When a neutral Pb atom on Si's site in H-terminated Si(001)-(2×1) under +3.0% in-plane strain (A = 2.51 nm² per surface cell) is calculated with HSE06-D3(BJ)//r²SCAN+rVV10 (remark: r2SCAN+rVV10 missed its lab check), the segregation energy from the ninth to the sixth atomic layer, negative if favourable is -0.02 eV.